DFT results

H-transfer step from adsorbed CH₃CC to the W(110) surface, CH₃CC* → CH₂CC* + H* by harmonic transition-state theory on RPBE//rev-vdW-DF2 → log₁₀ of the forward rate constant kf (s⁻¹) at 200 °C 5.2, log₁₀ of the forward rate constant kf (s⁻¹) at 300 °C 6.6, log₁₀ of the forward rate constant kf (s⁻¹) at 400 °C 7.5, log10 of the reverse rate constant in s⁻¹ at 300 °C, per site at unit coverages 7.6
reaction Ru(chd)(CO)3* + O* → Ru(chd)(CO)2* + CO2* on Ru(10-11), chd: 1,3-cyclohexadiene by harmonic transition-state theory on RPBE//rev-vdW-DF2 (remark: only an estimate, as no saddle converged) → base-10 logarithm of the per-site forward rate constant in s⁻¹ at 200 °C and unit coverages -4.2, base-10 logarithm of the per-site forward rate constant in s⁻¹ at 300 °C and unit coverages -1.1, base-10 logarithm of the per-site forward rate constant in s⁻¹ at 400 °C and unit coverages 1.0, log10 of the reverse rate constant in s⁻¹ at 300 °C, per site at unit coverages 4.9
a-InGaZnO₄ cooled at a rate of 270 × 10¹² K/s, O atom (bonded to 2 In, 1 Ga and 1 Zn; to 2 In and 1 Ga without the defect; 2.05 Å from the defect) at an O vacancy holding one H (charge -1; as H on metal; the missing O was bonded to 1 In, 1 Ga and 1 Zn; nearest metals Zn at 1.5 Å, Ga at 2.0 Å, In at 2.8 Å, In at 3.2 Å and Ga at 3.3 Å) by r2SCAN (remark: such values missed their lab check; a learned potential made the glass; it may ionize in a larger cell; metals trap two of the electrons, and in HSE06 such forms are almost never as stable as charge +1) → ¹⁷O C_Q 3.12 MHz, EFG asymmetry parameter η 0.57
aluminum-substituted HfO₂ in the ferroelectric o-phase (Pca21) with a cation doping level of 12.5%, a compensating vacancy concentration of 3.12% of O sites and sequential dopant filling of adjacent (001) cation layers, Hf₂₈Al₄O₆₂ periodic cell, no epitaxial constraint, relaxed lattice by r2SCAN+rVV10 → one third of the trace of the static dielectric tensor at fixed strain 21.5, long-axis (a) static dielectric constant, strain-clamped 18.5, constant-strain static dielectric constant, b-axis component 23.5, static k value along the polar c axis at fixed strain 22.7